DFT results

Task: estimate the r2SCAN+SOC result for Ba2SrZn (P4/mmm, #123).
Answer: density of states within about 0.4 eV of the Fermi level 1.042 states/eV per atom

Q: What does r2SCAN give for Au9CuIn2 (P4/mmm, #123)?
A: The density of states within about 0.4 eV of the Fermi level is 0.305 states/eV per atom.

Task: estimate the PBEsol result for Nb2Rh2AsP (P2_1/m, #11).
Answer: density of states within about 0.4 eV of the Fermi level 0.633 states/eV per atom, shear modulus (Hill average) 86.93 GPa, Young's modulus (Hill average) 232.4 GPa, highest zone-centre vibration of the computed cell 398.1 cm⁻¹, energy of mixing from NbRhP and NbRhAs in the Pnma structure 0.616 meV/atom and Poisson's ratio (Hill average) 0.337

Q: What does r2SCAN give for a substitutional Fe impurity at the Sn site in RuSn2 (I4/mcm, #140) (substituted fraction x = 1/16)?
A: The density of states within about 0.4 eV of the Fermi level is 0.604 states/eV per atom, the spin polarisation near the Fermi level is -1.12 %, the net spin moment of the cell is 3.636 μB and the largest spin moment on one atom is 3.375 μB.

Q: What does rev-vdW-DF2 give for a neutral Al vacancy (site 1 of 3) in TiRh6Al5 (Cmmm, #65) (supercell size: 36 atoms)?
A: The density of states within about 0.4 eV of the Fermi level is 0.328 states/eV per atom.

Task: estimate the rMS-RPBEl result for Hf3ZrN4 (R3m, #160).
Answer: density of states within about 0.4 eV of the Fermi level 0.329 states/eV per atom

Task: estimate the HISS result for Zn substituting for Al (next to 6 Al, 2 Cu and 4 W) in W2RuCuAl4 (Pmm2) (1 in 16) (remark: doubtful: the cells may differ in a second way, such as a distortion that only some of them made, so their differences needn't come from the stated change).
Answer: density of states within about 0.4 eV of the Fermi level 0.305 states/eV per atom

Task: estimate the HSEsol result for Au3Ag2In4 (P3m1).
Answer: density of states within about 0.4 eV of the Fermi level 0.303 states/eV per atom

Q: What does LDA give for a substitutional S impurity at the O site in Ba2YSnO6 (Fm-3m, #225) (substituted fraction x = 1/18)?
A: The density of states within about 0.4 eV of the Fermi level is 0.439 states/eV per atom.

Task: estimate the r2SCAN result for Hf2TiVMo8 (P-4m2).
Answer: density of states within about 0.4 eV of the Fermi level 0.642 states/eV per atom and energy of mixing from TiV3Mo8 and Hf3TiMo8 in the P-4m2 structure 4.270 meV/atom

Task: estimate the HISS result for a substitutional P impurity at the B site in HfCo2B2 (I4/mmm, #139) (substituted fraction x = 1/10).
Answer: density of states within about 0.4 eV of the Fermi level 0.199 states/eV per atom

Task: estimate the r2SCAN+rVV10 result for Pd substituting for Cu (site 1 of 2) in YbCu2 (P63/mmc) (1 in 24) (remark: doubtful: the average over energy may be far from the value at the Fermi level itself, and can even change the other way).
Answer: density of states within about 0.4 eV of the Fermi level 2.684 states/eV per atom

Q: What does PBEsol give for MgTiCu4 (F-43m, #216)?
A: The density of states within about 0.4 eV of the Fermi level is 0.684 states/eV per atom.

Q: What does MS2 give for Ca3LaInSnGe4 (Pm, #6)?
A: The density of states within about 0.4 eV of the Fermi level is 0.374 states/eV per atom.

Q: What does PBEsol give for CoPtNi3Cu2Al7 (Amm2, #38)?
A: The density of states within about 0.4 eV of the Fermi level is 0.337 states/eV per atom, the spin polarisation near the Fermi level is -0.84 %, the largest spin moment on one atom is 0.255 μB and the energy of mixing from Co2Ni3Cu2Al7 and Pt2Ni3Cu2Al7 in the Amm2 structure is 4.974 meV/atom.

Task: estimate the HSE06 result for MnCu2O5 (C2/m, #12).
Answer: density of states within about 0.4 eV of the Fermi level 0.240 states/eV per atom

Task: estimate the PBEsol result for IrIn2 (Fm-3m, #225).
Answer: density of states within about 0.4 eV of the Fermi level 0.452 states/eV per atom

Task: estimate the PBEsol result for a substitutional Rh impurity at the vanadium site in A15 V3Au (Pm-3n, #223) (substituted fraction x = 1/24).
Answer: density of states within about 0.4 eV of the Fermi level 1.313 states/eV per atom

Task: estimate the HSE06 result for a substitutional In impurity at the Zn site (site 2 of 3) in Sr2Zn4AlSn3 (C222, #21) (substituted fraction x = 1/12).
Answer: density of states within about 0.4 eV of the Fermi level 0.195 states/eV per atom

Task: estimate the AM05 result for Hf5Si3 (P6_3/mcm, #193).
Answer: density of states within about 0.4 eV of the Fermi level 0.493 states/eV per atom

Task: estimate the SOGGA result for In substituting for Si in NbCoSi (P4/nmm) (1 in 8).
Answer: density of states within about 0.4 eV of the Fermi level 0.561 states/eV per atom

Q: What does r2SCAN give for a substitutional Pd impurity at the In site in rock salt indium monophosphide (Fm-3m, #225) (substituted fraction x = 1/16)?
A: The density of states within about 0.4 eV of the Fermi level is 0.407 states/eV per atom.

Q: What does r2SCAN+rVV10 give for a substitutional Al impurity at the In site (12-fold site) in YAgIn5 (P4/mmm, #123) (10% Al doping)?
A: The density of states within about 0.4 eV of the Fermi level is 0.370 states/eV per atom.

Q: What does r2SCAN give for a neutral Fe vacancy in Fe2Ni7 (P-31m, #162) (supercell size: 27 atoms)?
A: The density of states within about 0.4 eV of the Fermi level is 0.922 states/eV per atom, the spin polarisation near the Fermi level is -64.99 % and the largest spin moment on one atom is 3.151 μB.

Q: What does HISS give for a neutral Hf vacancy (next to 2 S and 4 Se) in a sheet of Hf2TaSSe5 (supercell size: 27 atoms) (remark: doubtful)?
A: The density of states within about 0.4 eV of the Fermi level is 0.193 states/eV per atom.

Task: estimate the PBEsol result for Mn substituting for Hf in MgHfPd2 (Fm-3m) (1 in 8).
Answer: density of states within about 0.4 eV of the Fermi level 0.585 states/eV per atom, spin polarisation near the Fermi level -3.23 %, net spin moment of the cell 3.983 μB and largest spin moment on one atom 3.990 μB

Q: What does PBEsol give for Zn substituting for In in ScAg2In4 (P4/mmm) (1 in 16)?
A: The density of states within about 0.4 eV of the Fermi level is 0.367 states/eV per atom.

Task: estimate the r2SCAN+D3(BJ) result for a neutral Sr vacancy in Sr2CuO2Cl2 (SCOC) (I4/mmm, #139) (supercell size: 35 atoms).
Answer: density of states within about 0.4 eV of the Fermi level 0.186 states/eV per atom

Q: What does PBEsol give for a substitutional Cl impurity at the F site in RbF2 (I4/mmm, #139) (substituted fraction x = 1/16)?
A: The density of states within about 0.4 eV of the Fermi level is 0.833 states/eV per atom.

Task: estimate the vdW-DF3-opt2 result for CoIn6 (P4/mmm).
Answer: density of states within about 0.4 eV of the Fermi level 0.618 states/eV per atom

Task: estimate the vdW-DF3-opt1 result for a neutral Ti vacancy in Zr5TiZn4 (P4/mmm, #123) (supercell size: 40 atoms).
Answer: density of states within about 0.4 eV of the Fermi level 0.892 states/eV per atom

Task: estimate the HSE06 result for Mo substituting for Hf (13-fold site) in Hf6CoGa2 (P-62m) (5.56% Mo).
Answer: density of states within about 0.4 eV of the Fermi level 0.688 states/eV per atom